Computed values

DFT-r2SCAN run on missing O atom with H added, near the boundary of amorphous HfO₂ on amorphous Al₂O₃, 1.9 Å into the a-HfO₂ from interface 1 (remark: one site in one model; shallow levels aren't counted; the passivant doesn't stay bonded at the defect; a nearby site is lower; a lower state of another sort isn't counted; includes a wider rearrangement of the stack) finished: stable charge state at the a-HfO₂ VBM = 3 e, stable charge q with the Fermi energy at the amorphous HfO₂ conduction-band edge = -1 e
HISS run on N on O's site near the interface of amorphous HfO2 on amorphous SiO2, 0.7 Å into the amorphous HfO2 from interface 1, at a site bonded to 1 Hf + 1 Si (remark: one site in one model; shallow levels aren't counted) finished: stable charge state at the a-HfO₂ VBM = 2 e, stable charge q with the Fermi energy at the amorphous HfO₂ conduction-band edge = -1 e